amorphous In-Ga-Zn-O (In:Ga:Zn = 1:4:1), O atom (bonded to 2 Ga and 1 Zn at 1.82 to 1.90 Å), undefected host, quenched structure no. 2 | LAK on r²SCAN geometries (remark: such values missed their lab check; a learned potential made the glass) | oxygen-17 quadrupolar coupling C_Q: 4.79 MHz
amorphous InGaZnO4 (cooled at 270 K/ps), O atom (bonded to 4 In; 3.60 Å from the defect) at interstitial H (charge +1; as a hydroxyl; nearest metals Zn at 2.4 Å, In at 2.6 Å, Ga at 2.6 Å, In at 2.8 Å and In at 2.9 Å) | LAK on r²SCAN geometries (remark: such values missed their lab check; a learned potential made the glass) | oxygen-17 quadrupolar coupling C_Q: -3.53 MHz
amorphous In-Ga-Zn-O (In:Ga:Zn = 2:1:3), O atom (bonded to 1 In, 1 Ga and 1 Zn; 2.65 Å from the defect) at an O vacancy (charge +2; the missing O was bonded to 1 In, 1 Ga and 2 Zn; nearest metals Zn at 2.1 Å, Zn at 2.2 Å, In at 2.4 Å, Ga at 2.5 Å and In at 3.0 Å) | LAK on r²SCAN geometries (remark: such values missed their lab check; a learned potential made the glass) | oxygen-17 quadrupolar coupling C_Q: 6.18 MHz
amorphous In-Ga-O with In:Ga = 1:2, O atom (bonded to 1 In and 2 Ga at 1.85 to 2.12 Å), undefected host, quenched structure no. 1 | r²SCAN (remark: such values missed their lab check; a learned potential made the glass) | oxygen-17 quadrupolar coupling C_Q: 4.49 MHz | η (EFG): 0.18